{"formula": "Al(C2H5)I2 at Al-terminated ZrAl3(110) (D0₂₃ phase)", "xc": "rev-vdW-DF2", "remark": "some starts fell apart, so it may be short-lived", "smallest bond length between Al of the adsorbate and Zr of the surface [Å]": 2.89, "shortest Al_ads–Al_surf distance [Å]": 3.01, "smallest bond length between I of the adsorbate and Al of the surface [Å]": 2.69, "d_Al–C of the adsorbed species [Å]": 2.00, "C–C bond length in the adsorbate [Å]": 1.53, "max. Al-I bond length (adsorbate) [Å]": 2.98}
{"formula": "low-cristobalite SiO2(101) (single-silanol coverage: 4.9 nm⁻²)", "case": "gain peak (mostly the O-H stretch of OH bonded to Si) in the infrared difference spectrum (after less before, reacting groups only, field normal to the surface, 20 cm-1 line width) of the step Sn-O-H* + HfCl4 → Sn-O-HfCl3* + HCl (earlier: SnCl4 binds at O-H and loses Cl as HCl, then H2O replaces the grafted group's Cl with OH, releasing HCl (three times)), 1.6 nm² cell", "xc": "r²SCAN+rVV10", "remark": "not checked against measurements; the product may have lower forms", "ΔI_IR gained per cell (equal-height single line) [km/mol]": 1.0}
{"formula": "perovskite SrZrO3 with 1 In substituting for Zr and 1 H interstitial per 8 formula units", "case": "lowest arrangement found, stress-free, space group P1", "xc": "DD-PBE0 on r²SCAN+rVV10 geometries", "remark": "not checked against measurements", "calculated bandgap [eV]": 5.6}
{"formula": "4H-SiC", "case": "P atom occupying a Si lattice site adjacent to a P atom occupying a C lattice site, 4H polytype, charge 0, Cs symmetry, local vibrational mode: the highest of 3, mostly of atoms other than the defect's P, in a phonon gap", "xc": "r²SCAN", "fractional contribution to the mode kinetic energy from a C neighbour 1.81 Å away from the P of the defect": 0.31, "fractional contribution to the mode kinetic energy from a C neighbour 1.82 Å away from the P of the defect": 0.31, "fractional contribution to the mode kinetic energy from a Si neighbour 2.56 Å away from the P of the defect": 0.05, "fractional contribution to the mode kinetic energy from a Si neighbour 2.55 Å away from the P of the defect": 0.05, "kinetic energy distribution (KED) fraction for the P atom in the defect": 0.04}
{"formula": "amorphous oxide of In and Ga in the atomic ratio 1:5", "case": "O atom (bonded to 2 In and 1 Ga at 1.88 to 2.15 Å), defect-free, quenched sample 3", "xc": "HSE06 on r²SCAN geometries", "remark": "such values missed their lab check; a learned potential made the glass", "NQCC C_Q for ¹⁷O [MHz]": 5.78}
{"formula": "α-Al2O3", "sg": "R-3c", "case": "Mg atom occupying an Al lattice site adjacent to a C atom occupying an O lattice site, charge 0, spin 1/2, about C1 symmetry, nucleus: O with 4 Al at 1.83 to 1.98 Å, 2.5 Å from the atom with the most spin", "xc": "HSE", "oxygen-17 hyperfine interaction tensor eigenvalue closest to zero [MHz]": -13.8, "oxygen-17 hyperfine interaction tensor eigenvalue with the middle absolute value [MHz]": -13.9, "principal component of A(¹⁷O) with the largest absolute value [MHz]": -43.1, "A_iso^core(¹⁷O) [MHz]": 7.62}
{"formula": "gaseous MoO2(acac)2", "case": "name: bis(acetylacetonato)dioxomolybdenum", "xc": "binary-encounter-Bethe (BEB) theory on G0W0 levels//ωB97X-D3(BJ)", "remark": "not checked against measurements", "total ionization cross section at an incident electron energy of 70 eV [Å²]": 38.7, "total ionization cross section at an incident electron energy of 100 eV [Å²]": 38.6, "total ionization cross section at an incident electron energy of 200 eV [Å²]": 31.8, "total ionization cross section at an incident electron energy of 500 eV [Å²]": 19.2, "total ionization cross section at an incident electron energy of 1000 eV [Å²]": 11.8}
{"formula": "uncovered (110) face of molybdenum", "case": "band of the C-H stretch of CH3 bonded to Al and Mo (the lower in wavenumber of 2 such; one mode per cell) at the reacting site after the step AlHMe2 → AlMe2* + H*, 1.1 nm² cell", "xc": "r²SCAN+rVV10", "remark": "not checked against measurements; the product may have lower forms", "infrared intensity I_⊥ (per cell, field perpendicular to the surface plane) [km/mol]": 2.5}
{"formula": "amorphous oxide of In and Zn in the atomic ratio 1:2", "case": "Zn atom (neighbours O at 1.99, 2.08, 2.11 and 2.20 Å; H at 1.62 Å; nearest metal Zn at 3.05 Å; 1.62 Å from the defect) at an O vacancy holding two H (charge 0; as two H on metals; the missing O was bonded to 1 In and 3 Zn; nearest metals Zn at 1.8 Å, In at 1.8 Å, Zn at 2.2 Å, Zn at 2.7 Å and In at 3.2 Å)", "xc": "r²SCAN", "remark": "such values missed their lab check; a learned potential made the glass", "⁶⁷Zn quadrupolar coupling constant C_Q [MHz]": -22.2, "quadrupolar asymmetry": 0.74}
{"formula": "pristine RuAl(110)", "case": "ordered monolayer of the thiol C12H10S (R-SH → RS* + ½ H2, R = biphenyl-4-yl)", "xc": "BEEF-vdW on rev-vdW-DF2 geometries", "remark": "this kind of calculation missed its lab check; r2SCAN+rVV10's magnetism here may be an artefact; at one density or more, a ring has leant over, and binds through its carbons", "packing density with the lower energy per molecule (3.19 vs. 3.99) [molecules/nm²]": 3.99}
{"formula": "Si3N4/GaN structure with polar interfaces", "case": "Si atom (bonded to 3 N at 1.71 to 1.79 Å; 1.6 Å from the defect's centre; 4.4 Å into the amorphous Si3N4 from the interface at the Ga face (0001) of GaN) at an N vacancy (charge +1; 3.4 Å into the amorphous Si3N4 from the interface at the Ga face (0001) of GaN) in a stack", "xc": "PBEsol ΔSCF on HSE06 geometries", "remark": "atoms' shifts narrowly missed their lab check; one small model of the interface; the frozen core made Si's shifts 12% too large in test molecules", "Si 2p XPS peak shift toward higher binding energy from the average position inside the amorphous Si3N4 before the defect is introduced [eV]": 0.11, "Si 2p core-level shift in the initial-state approximation, relative to the average for atoms inside the amorphous Si3N4 in the absence of the defect [eV]": 0.65, "ΔBE(Si 2p), final-state component, w.r.t. avg. BE inside defect-free a-Si3N4 [eV]": -0.54}
{"formula": "wet-etch reaction in which aqueous OH⁻ breaks the Si-Si bond of silicon modeled as a Si(SiH3)F2-SiH3 cluster", "case": "no further explicit waters, etchant at 1 mol/L, associative path", "xc": "r²SCAN-D4/SMD//B3LYP-D4", "remark": "this method missed its lab check; with so few waters the barrier may be far off", "free energy of activation ΔG_act (25 °C, max. rise from reactants or any prior minimum) [kJ/mol]": 35.0, "common logarithm of the transition-state theory (TST) rate per bond per second in 1 molar etchant at 25 °C": 6.7}
{"formula": "polar orthorhombic (Pca21) ZrO2 with Al on 3.12% of the cation sites and V on 3.12% of the cation sites", "case": "stress-free, one quasi-random Zr30AlVO64 cell", "xc": "GGA-PBEsol", "remark": "not checked against measurements", "bulk modulus K (VRH) [GPa]": 188, "Hill average of the shear modulus, μ_H [GPa]": 90}
{"formula": "F-terminated Si(100)-(2×1) (one F per dimer atom)", "case": "one impact of a neutral 50 eV Ar atom, incident at 75° from the normal, on a line that passes 0.63 Å from F 1.5 Å above the top and 1.83 Å from F 1.5 Å above the top, slab at 0 K, at the moment of the greatest force on the projectile", "xc": "r²SCAN+rVV10 on r²SCAN geometries", "remark": "not checked against measurements; one trajectory, not a mean", "potential energy relative to the slab at rest and the projectile at infinity [eV]": 13.52}
{"formula": "OsAl", "sg": "Pm-3m", "case": "free-standing [111] nanowire (d = 0.45 nm), 6 atoms per repeat, as Al3Os3, 300 K, current along the wire", "xc": "r²SCAN", "remark": "not checked against measurements; another spin state competes", "Sharvin conductance [G₀]": 4.00, "area-normalized ballistic conductance [×10¹⁵ S/m²]": 1.99, "bulk-normalized ballistic conductance per area": 1.44, "fraction of bulk conductivity at the same constant scattering time": 1.40}
{"formula": "beta-Ga2O3", "sg": "C2/m", "case": "O vacancy adjacent to a Ca atom occupying a Ga lattice site, on the O site with 3 Ga neighbours at a mean 1.91 Å and the Ga site with 6 O neighbours at a mean 2.00 Å, net spin 0 μB at charge +1 and 1 μB at charge 0", "xc": "HSE", "remark": "one charge is never the lowest (negative U); one vibration describes it poorly; from an extrapolated curve; such barriers missed their lab check, and real ones can be far lower", "classical electron capture barrier at charge +1 from the configuration coordinate diagram [eV]": 0.43, "E_b (Marcus), electron capture, q = +1 [eV]": 0.24}
{"formula": "bixbyite (Ia-3) In2O3 with a hydroxylated (111) face carrying bridging OH at an areal density of 3.4 nm⁻²", "case": "C atom (in C9H17N2Zr; bonded to 3 H and N; 1.8 Å above the adsorbate-free surface's top heavy atom; one of 3 alike) of the adsorbed product of the step O-H* + ZrCp(NMe2)3 → O-Zr(C5H5)(NMe2)2* + HNMe2, coverage 0.56 per nm²", "xc": "HSE06 ΔSCF on r²SCAN+rVV10 geometries", "remark": "its lab check passed, but had no case like this; the product may have lower forms", "C 1s core-level binding energy (CLBE, from the surface's pre-adsorption vacuum level, aligned to one measured peak) [eV]": 289.89}
{"formula": "Ga-doped monoclinic Hf0.25Zr0.75O2 (P21/c) with Ga on 12.5% of cation sites and charge-compensating vacancies on 3.12% of O sites", "case": "stress-free, one quasi-random Zr21Hf7Ga4O62 cell", "xc": "r²SCAN", "remark": "not checked against measurements", "calculated bandgap (counting any defect levels) [eV]": 4.2}
{"formula": "cubic Y2O3", "sg": "Ia-3", "case": "native O interstitial adjacent to a Hf atom occupying an Y lattice site, charge 0, spin 1/2, on the Y site with 6 O at a mean 2.28 Å, about C1 symmetry, nucleus: O with 1 Hf at 2.14 Å and 3 Y at 2.22 to 2.34 Å, 2.51 Å from the atom with the most spin", "xc": "r²SCAN on HSE06 geometries", "remark": "this charge is never the stable one", "¹⁷O quadrupole coupling constant [MHz]": -1.83, "net unpaired spin inside the atomic Voronoi polyhedron [electrons]": 0.023}
{"formula": "Pt(MeCp)Me3 adsorbed on bare rutile TiO2(110)", "case": "coverage 0.87 per nm², intact", "xc": "ωB97M-V//r²SCAN+rVV10", "remark": "not checked against measurements; depends on the slab's thickness", "ΔE_ads (negative means binding) [eV]": -1.24}
{"formula": "a-InGaZnO4 obtained at a quenching rate of 270 K ps⁻¹", "case": "O atom (of a hydroxyl; neighbours Ga at 2.06 Å (which has 5 O), Zn at 2.14 Å (5 O), In at 2.17 Å (6 O); H at 0.964 Å; 0.96 Å from the defect) at interstitial H (charge +1; as a hydroxyl; nearest metals Ga at 2.3 Å, In at 2.5 Å, Ga at 2.5 Å, Zn at 2.6 Å and Ga at 2.7 Å), 1 eV broadening, energy scale calibrated to ZnO's measured peak", "xc": "r²SCAN with half a core hole", "remark": "not checked against measurements; a learned potential made the glass", "O K-edge σ_abs at peak 1 of 3 [Mb]": 1.39, "cross section at the 2nd of 3 maxima in the O K-edge NEXAFS [Mb]": 0.95, "σ_abs at the 3rd of 3 O K-edge peaks [Mb]": 0.74}
{"formula": "HfSiO4", "sg": "I41/amd", "case": "N on O's site next to Ti on Hf's site, in its lowest form at each charge", "xc": "r²SCAN", "remark": "not checked against measurements", "relaxation volume for q = +1, E_F at the VBM [Å3]": -3.1, "relaxation volume of the defect with charge +1, electron chemical potential at the CBM [Å3]": 0.8, "rate of change of the formation energy with equibiaxial tensile strain in (001), charge +1, Fermi level at the top of the valence band [meV/%]": 117, "strain derivative of the defect formation energy for uniaxial stress along [100] (tensile strain positive), charge state +1, E_F at the VBM, minimum over defect orientations [meV/%]": 36, "maximum strain derivative of the defect formation energy over orientations, uniaxial tension along [100], charge state +1, Fermi level at the VBM [meV/%]": 76}
{"formula": "c-BN", "case": "O atom occupying a N lattice site adjacent to a C atom occupying a B lattice site, charge -1, spin 1/2, about Cs symmetry, nucleus: N with 3 B at 1.48 to 1.49 Å, 2.32 Å from the atom with the most spin", "xc": "PBEsol on HSE06 geometries", "¹⁴N Fermi contact hyperfine constant [MHz]": 30.7, "dipolar hyperfine coupling T of ¹⁴N (A∥ = A_iso + 2T) [MHz]": 4.69, "e²Qq/h (¹⁴N) [MHz]": -2.16, "net unpaired spin inside the atomic Voronoi polyhedron [electrons]": 0.086}
{"formula": "monoclinic As2Se3", "case": "Au interstitial, with the pure elements as reservoirs", "xc": "HSE", "remark": "a lower state may be missing; not checked against measurements", "formation energy (E_F = E_g/2) [eV]": 0.75, "lowest-formation-energy charge state at midgap [e]": 1, "formation energy (charge +3, Fermi level at VBM) [eV]": -0.30, "formation energy (charge +1, Fermi level at VBM) [eV]": -0.27, "formation energy (charge -1, Fermi level at VBM) [eV]": 2.87}
{"formula": "gaseous HOCl", "case": "name: hypochlorous acid", "xc": "binary-encounter-Bethe (BEB) theory on G0W0 levels//ωB97X-D3(BJ)", "remark": "not checked against measurements", "total ionization cross section at an incident electron energy of 12 eV [Å²]": 0.0603, "total ionization cross section at an incident electron energy of 15 eV [Å²]": 0.537, "total ionization cross section at an incident electron energy of 20 eV [Å²]": 1.63, "total ionization cross section at an incident electron energy of 30 eV [Å²]": 3.31, "total ionization cross section at an incident electron energy of 50 eV [Å²]": 4.84, "total ionization cross section at an incident electron energy of 70 eV [Å²]": 5.27}
{"formula": "zinc-blende Si0.5Ge0.5", "case": "Cr atom occupying a Si lattice site, an ordered alloy, charge 0, spin 1, about Td symmetry, nucleus: Ge with 4 Si at 2.40 Å, 6.05 Å from the atom with the most spin, mean of 12 alike", "xc": "HSE", "remark": "may be spin-contaminated; the isotropic part lacks core polarization", "⁷³Ge principal hyperfine coupling constant of smallest magnitude [MHz]": 1.30, "principal HFCC A(⁷³Ge), intermediate in magnitude [MHz]": 1.35, "principal ⁷³Ge HFCC of greatest magnitude [MHz]": 3.11}
{"formula": "Cl adatom on Al/Co-terminated CoAl(110) with 5.5 C2H5 per nm² preadsorbed", "case": "0.91 nm² cell", "xc": "RPBE//rev-vdW-DF2", "remark": "the same calculation in rev-vdW-DF2 missed its lab check on clean surfaces; the layer rearranges into a higher form than its reference, and a lower one may exist; the search may have missed a lower arrangement of the layer", "binding energy to the surface (negative if bound) [eV]": -2.63, "shift in adsorption energy vs. the clean surface (positive if weaker) [eV]": 0.61}
{"formula": "ordered Hf0.5Zr0.5O2", "sg": "Pc", "case": "O vacancy adjacent to a Ga atom occupying a Hf lattice site, on the O site with 2 Hf + 1 Zr neighbours at a mean 2.11 Å, net spin 0 μB at charge +1 and 1 μB at charge 0, in a metastable form at charge +1", "xc": "HISS", "remark": "one charge is never the lowest (negative U)", "mass-weighted displacement ΔQ between charge states +1 and 0 [amu^½ Å]": 3.98, "maximum atomic displacement between charge states +1 and 0 [Å]": 0.32}
{"formula": "amorphous In-Ga-Zn oxide (In:Ga:Zn = 2:1:3)", "case": "O atom (bonded to 2 In and 2 Zn; 3.43 Å from the defect) at interstitial H (charge -1; as a hydroxyl; nearest metals Zn at 2.5 Å, Zn at 2.6 Å, Zn at 2.6 Å, Ga at 2.7 Å and In at 2.7 Å)", "xc": "r²SCAN", "remark": "not checked against measurements; a learned potential made the glass; it may ionize in a larger cell; metals trap two of the electrons, and in HSE06 such forms are almost never as stable as charge +1; without the cell's charged background, about 0.2 eV higher per unit of positive charge; with the core hole its sign may differ", "initial-state O 1s core-level shift (CLS) from the mean O binding energy in the defect-free film [eV]": 0.28, "ΔE_B(O 1s, initial state) with respect to the same site in the defect-free cell [eV]": 0.12}
{"formula": "tetragonal (P42/nmc) HfO2 with Lu on 6.25% of the cation sites and compensating vacancies on 1.56% of the O sites", "case": "clamped to the polar phase's (001) plane at -2% biaxial strain, in its own lowest orientation, one quasi-random Hf30Lu2O63 cell", "xc": "r²SCAN+rVV10", "remark": "this method missed its lab check", "orientationally averaged static dielectric constant, clamped cell": 38.3, "static ε_zz at fixed strain, z along the film normal and the fourfold axis normal to z": 50.3, "minimum principal static dielectric constant (clamped, constant strain)": 19.2, "intermediate principal static dielectric constant at constant strain": 41.3, "greatest principal value of the static relative permittivity tensor at zero strain change": 54.5}
{"formula": "hydroxylated monoclinic HfO2(001), with 7.6 bridging OH per nm²", "case": "Cl atom (bonded to Cl, and to Hf of the surface; accepting an H bond from O) of intact adsorbed Cl2, coverage 0.95 per nm²", "xc": "r²SCAN ΔSCF on r²SCAN+rVV10 geometries", "remark": "its lab check passed, but had no case like this; less sure, as electrons probably drifted into a level that the hole pulls down", "Cl 2p3/2 core-level binding energy (CLBE, from the surface's pre-adsorption vacuum level, aligned to one measured peak) [eV]": 205.89}
{"formula": "formation of Ga(GeH2F)F2 from GaF3 and GeH2 via gas-phase insertion", "xc": "ωB97X-D3(BJ)", "bond length r(Ga–F) (reactant 1, reacting bond) [Å]": 1.73, "Mayer bond order (MBO) of the reactive Ga–F bond in the first reactant": 1.06, "net charge on the Ga atom in reactant 1 by Hirshfeld partitioning [e]": 0.83}